Computed values

[r²SCAN] MgPtCuAl (F-43m, no. 216): formation energy per atom = -0.65 eV per atom
[r²SCAN] Ru4Ga3Ge (Pmmm, no. 47): avg. Bader charge (Ru) = -0.53 e, avg. Bader charge (Ga) = 0.58 e, avg. Bader charge (Ge) = 0.39 e
[r2SCAN+rVV10] Ba3Sn2N2 (P21/m): average imaginary part of the interband relative permittivity (800–2500 nm) = 2.1
[r²SCAN] Sc2VPt9 (P4/mmm, no. 123): modulus of the V atomic spin moment with SO coupling = 1.33 μ_B, total m_s (with SOC) = 0.75 μB per formula unit
[r²SCAN] Y8CuAl3 (P63mc): mean Bader atomic volume of yttrium = 20.1 Å³, mean Bader atomic volume of copper = 34.7 Å³, mean Bader atomic volume of aluminum = 40.4 Å³
[r²SCAN] Ti3Si (I-4, no. 82): density of states at the Fermi level = 0.90 per eV per atom
[r²SCAN] HfRhPdIn (F-43m, no. 216): interband imaginary permittivity ε″ at 3 eV = 15, interband imaginary permittivity ε″ at 5 eV = 12
[r²SCAN] CoSb2-type rhodium diphosphide: cell volume per atom = 15.1 Å³/atom
[r²SCAN] CaRh2CuB (P4/mmm): formation energy per atom = -0.42 eV per atom
[r²SCAN] Sc4RuPt3 (I4/mmm, no. 139), 99Ru Mössbauer resonance: isomeric shift of ruthenium referred to Ru metal = -0.20 mm/s, Ru quadrupole coupling constant = 0.01 mm/s, electric field gradient V_zz at Ru = 0.098 ×10²¹ V/m², EFG asymmetry parameter η at the Ru site = 0.00
[r²SCAN] Ni2RhGa (P4/mmm, no. 123): partial DOS of Ni 3d states at E_F per eV and Ni atom = 0.75, partial DOS of Rh 4d states at E_F per eV and Rh atom = 0.73, partial DOS of Ga 4s states at E_F per eV and Ga atom = 0.13, partial DOS of Ga 4p states at E_F per eV and Ga atom = 0.13
[r2SCAN+rVV10] Cs2VSeS2 (C2/m, no. 12): hole effective mass along [010] = 2.0 mₑ, hole eff. mass (2° from c) = 26 mₑ
[r2SCAN with spin–orbit coupling] NaAg2AcCl6 (R3): VB spin splitting = 1 meV, coefficient α of the SOC-induced valence-band spin splitting = 0.05 eV Å, conduction-band spin splitting Δ_c = 0.00 meV
[r2SCAN+U] AgCuSbO4 (Imma, no. 74): opposite-spin valence band edge below the VBM = 0.02 eV, CBM offset between the two spin channels = 0.08 eV
[r2SCAN+rVV10] BaAu2Sb2 (P21/m): cell volume per atom = 26.3 Å³/atom
[r2SCAN+U] nickel fluorosilicate (NiSiF6) (R-3, no. 148): Pugh's ratio B/G = 0.96, compressional wave velocity = 5.24 km/s, shear-wave speed c_s = 3.46 km/s, Debye-averaged speed of sound = 3.78 km/s, Debye temperature = 510 K, minimum lattice thermal conductivity = 1.4 W/m·K
[r2SCAN with spin–orbit coupling] Rb6HBr3Cl2 (C2/m, no. 12): VB spin splitting = 0.00 meV, coefficient α of the SOC-induced valence-band spin splitting = 0.00 eV Å, conduction-band spin splitting Δ_c = 0.00 meV, conduction-band spin-splitting coefficient α = 0.00 eV Å
[r²SCAN] Na2MgSi5O12 (P2/c, no. 13): first-neighbor distance r(Si–O) = 1.57 Å, first-neighbor distance r(Mg–O) = 1.99 Å, first-neighbor distance r(Na–O) = 2.33 Å
[r²SCAN] La8RuAg2C (P-1): stiffness coefficient c45 = 2.8 GPa, stiffness coefficient c46 = 1.1 GPa, stiffness coefficient c56 = 0.8 GPa
[r²SCAN] VCo3 (Pm-3m, no. 221): λ_dip (reflectance) = 500 nm, reflectivity at the bottom of the spectral dip = 61 %
[r²SCAN] zinc silicate phase II: effective mass of electrons in the (001) plane = 0.36 mₑ, m_e*[001] = 0.38 mₑ
[r2SCAN+rVV10] MgIn3Bi2 (I41/amd): In 5s orbital occupancy per atom = 1.5, occupied In 5s band centre relative to E_F = -4.80 eV, In 5p orbital occupancy per atom = 1.8, Bi 6s orbital occupancy per atom = 1.8, occupied Bi 6s band centre relative to E_F = -10.88 eV, Bi 6p orbital occupancy per atom = 3.4
[r²SCAN] Cu2AgAl (Pmmn, no. 59): CIELAB lightness L* = 88, color coordinate a* = 2, colour coordinate b* = 38, C*_ab = 38
[r²SCAN] HfMnRhPt (I-4m2, no. 119): modulus of the Mn atomic spin moment with SO coupling = 4.16 μ_B, modulus of the Rh atomic spin moment with SO coupling = 0.33 μ_B, modulus of the Pt atomic spin moment with SO coupling = 0.16 μ_B, total m_s (with SOC) = 4.74 μB per formula unit